Calculated properties

Within r2SCAN+rVV10 shifted to the HSE06 gap, C11H20AuClN2 [C2/c] is found to have a refractive index at 589 nm (at 28° from c) of 1.60, a refractive index at 589 nm (at 45° from a) of 1.73 and a refractive index at 589 nm (along b) of 1.78.